Computed values

* Zr2Ti5Al13 (P4/mmm): r²SCAN (remark: the magnetic order is undecided) magnetic moment per atom 0.05 Bohr magnetons per atom